First-principles data

Calculations on H_ad on Ir(100) with rev-vdW-DF2 yield a shortest bond from adsorbate H to surface Ir of 1.80 Å.